We ran r2SCAN+rVV10 on C4H9N4Sb (No. 2) and found that its density of states effective mass for electrons is 1.6 mₑ, its conduction band effective density of states N_c at 300 K is 4.9e+19 cm⁻³, its CB1–CB2 separation is 0.28 eV, its hole effective mass m_h* is 11 mₑ, its hole DOS mass m_dh is 10 mₑ and its valence-band effective DOS at 300 K is 8.1e+20 cm⁻³.

When Li2MnGeSe4 (No. 31) is calculated with r2SCAN, the density of states effective mass for electrons is 2.3 mₑ, the conduction band effective density of states N_c at 300 K is 8.9e+19 cm⁻³, the ΔE to next CB (same spin) is 0.00 eV, the hole effective mass m_h* is 2.2 mₑ, the hole DOS mass m_dh is 2.5 mₑ and the valence-band effective DOS at 300 K is 9.7e+19 cm⁻³.